First-principles data

crystal  symmetry  case  theory  remark  result  measured
NiHI  P63/mmc  -  r2SCAN  -  theoretical electronic band gap 0.00 eV  -
intermetallic MgPd3  Cmmm  -2.4% axial strain in the [001] direction  PBE  doubtful: the average over energy may be far from the value at the Fermi level itself, and can even change the other way  electronic density of states near the Fermi level (within about 0.2 eV) 0.722 states/eV per atom; Fermi-surface average of vF 4.071 10⁵ m/s  -
Fe6GeAs  R-3m  -  PBEsol  -  density 8.993 g cm⁻³; avg. NN distance rNN 2.417 angstrom; cell length a 3.980 angstrom; length of lattice vector c 19.49 angstrom; average distance from the Fe site to its first coordination shell 2.558 angstrom  -
tetragonal Mn2Sb  P4/nmm  -  rSCAN  -  electronic density of states near the Fermi level (within about 0.4 eV) 0.489 states/eV per atom; maximum local spin moment 4.128 μB  ordered moment = 2.13 μB (Cu2Sb type, for Mn, Mn I site)